Computed values

Q: What does DD-r2SCAN give for a complex of B at the Si position and B at the Si position (BSi–BSi) in α-quartz silicon(IV) oxide [P3_221] (most stable geometry for each charge state) (remark: the pair may not be bound; not checked against measurements)?
A: The relaxation volume in charge state -2 with the Fermi level at the valence band maximum is -29.8 Å3, the Ω_rel for q = -2 with EF at the conduction-band minimum is -71.1 Å3, the dE_f/dε_∥ ((001) biaxial strain, tension positive, charge state -2, EF = E_VBM) is 101 meV/%, the strain sensitivity of the defect formation energy under [100] uniaxial tensile stress, signed minimum over orientations (q = -2, Fermi level at VBM) is 30 meV/% and the maximum strain derivative of the defect formation energy over orientations, uniaxial tension along [100], charge state -2, Fermi level at the VBM is 67 meV/%.